Simulation summary

[DFT-HSE06] amorphous SiO2 on an amorphous InGaZnO4 substrate, added C atom (bonded to 3 O at 1.26 to 1.29 Å; 2.9 Å into the amorphous InGaZnO4 from the interface) at C on O's site with added H (charge +7; 4.5 Å into the amorphous InGaZnO4 from the interface) in a stack (remark: one small model of the interface; includes a wider rearrangement of the stack; an unsure alignment; atoms move off their sites): IAO atomic charge of carbon in the electronic ground state = 0.76 e